Simulation summary

1. Ba$_{6}$FeCoC$_{8}$ (No. 2): GGA-PBEsol mean distance from Fe to its 2 nearest neighbours 1.845 Å